hexagonal NbV2As3 (space group P-6m2) | r2SCAN | net moment: 0.0 μB/atom